Simulation summary

| formula | symmetry | case | theory | remark | result |
|---|---|---|---|---|---|
| Ir3Ni5Ge2Si6 | Pm | +2% biaxial strain in the (001) plane | DFT-PBE | - | mean density of states in a window of roughly ±0.4 eV centred on E$_F$ 0.320 states/eV per atom; strain energy E$_s$ 8.259 meV/atom; average in-plane stress (σ$_{xx}$ + σ$_{yy}$)/2 (tensile > 0) 4.767 GPa |
| LiCo$_2$S$_2$O$_2$ | Cm | (001) biaxial strain, ε = +2.4% | DFT-PBEsol | doubtful | mean density of states in a window of roughly ±0.4 eV centred on E$_F$ 0.570 states/eV per atom |